First-principles data

Crystal & Space group & Case & Theory & Result & experiment \\
\hline
ZrTiSi4 & Amm2 & - & DFT (PBEsol) & unit-cell edge length a 3.609 Å; unit-cell edge length b 3.596 Å; lattice parameter c 14.02 Å; mass density 4.590 g/cm^3; avg. NN distance r$_{NN}$ 2.529 Å & - \\
FeCo$_{2}$Pd$_{5}$ & Pm & - & DFT (PBEsol) & unit-cell edge length a 5.437 Å; unit-cell edge length b 2.680 Å; lattice parameter c 7.313 Å; mass density 11.00 g/cm^3; avg. NN distance r$_{NN}$ 2.562 Å; β (conventional cell) 90.14 deg & - \\
Ga$_{2}$TeSe & P6$_{3}$mc & +3% biaxial strain in the (0001) plane & PBE+D3(BJ) & unit-cell edge length a 4.052 Å; lattice parameter c 15.96 Å; mass density 5.063 g/cm^3; avg. NN distance r$_{NN}$ 2.534 Å; shortest Se–X distance (X in the first shell) 2.564 Å; maximum distance from Se to its first-shell neighbors 2.564 Å & - \\
Zr2TiVSi4 & Pmmm & at 2.5 GPa & DFT (PBE) & unit-cell edge length a 3.684 Å; unit-cell edge length b 4.502 Å; lattice parameter c 7.549 Å; mass density 5.221 g/cm^3; avg. NN distance r$_{NN}$ 2.587 Å; shortest Ti–X distance (X in the first shell) 2.539 Å & - \\
TiMo & Pmm2 & - & DFT (r2SCAN) & unit-cell edge length a 3.174 Å; unit-cell edge length b 4.493 Å; lattice parameter c 8.991 Å; mass density 7.452 g/cm^3; avg. NN distance r$_{NN}$ 2.676 Å; minimum distance from Mo to any other atom 2.592 Å & - \\
Pb$_{2}$ZrTiO$_{6}$ & Amm2 & -1% uniaxial strain along [100] & DFT-LDA & unit-cell edge length a 3.946 Å; unit-cell edge length b 7.954 Å; lattice parameter c 8.301 Å; mass density 8.279 g/cm^3; avg. NN distance r$_{NN}$ 2.026 Å; shortest Zr–X distance (X in the first shell) 1.967 Å & - \\
ZnTe & P63mc & - & DFT (PBEsol) & unit-cell edge length a 4.292 Å; lattice parameter c 21.06 Å; mass density 5.723 g/cm^3; avg. NN distance r$_{NN}$ 2.628 Å; shortest Zn–X distance (X in the first shell) 2.626 Å; maximum distance from Zn to its first-shell neighbors 2.637 Å & ZnTe (F-43m): density = 5.7 g/cm³ (300 K) \\
β-NiZn & Pm$\bar{3}$m & - & DFT (PBEsol) & unit-cell edge length a 2.843 Å; mass density 8.968 g/cm^3; avg. NN distance r$_{NN}$ 2.462 Å & a = 2.92 Å (β, cP2) \\